Computed values

Formula, Symmetry, System, Theory, Remark, Result
BiSbS3, C2/m, -, evGW@r²SCAN, -, calculated band gap 1.7 eV
Li2MgBr4, Cmmm, -, r2SCAN, -, electron band mass 0.33 m₀
Mg2RuH6, Fm-3m, at 6 GPa, WC, doubtful, hole eff. mass (directional harmonic avg.) 8.488 m₀
Y4S3O4, Amm2, -, LDA, doubtful: it includes the strain energy of another functional's geometry, formation enthalpy -3.2 eV atom⁻¹
Ta2Cr3C2N3, P3m1, -0.75% biaxial strain in the (0001) plane, r2SCAN, -, lattice strain Δd/d_0 of the (0001) planes 0.315 %
HfZrTiO6, P3m1, -, PBEsol, -, average volume per atom 10 Å³/atom
ordered AlP0.25As0.25Sb0.5, I-42m, -, r2SCAN, -, average volume per atom 25 Å³/atom
CS2, Pa-3, -1.6% biaxial strain in the (001) plane, SOGGA11-X, -, calculated band gap 6.0 eV
CuInSi2O6, R3, -, GW (G0W0 from r²SCAN), -, calculated band gap 2.1 eV
Rb2Al2BiAsH2, Pm, -2.4% uniaxial strain along [010], PET-MAD-S 1.6+D3(BJ) (machine-learned potential), -, E_strained − E_unstrained 2.767 meV per atom; uniaxial stress σ (positive in tension) -1.438 GPa
LaBi2O4Cl, P4/mmm, +1% biaxial strain in the (001) plane, PBEsol+D3(BJ)-ATM, doubtful, hole eff. mass (directional harmonic avg.) 1.548 m₀
HfSeS4, P2/m, -, LDA, doubtful: it includes the strain energy of another functional's geometry, formation enthalpy -0.9 eV atom⁻¹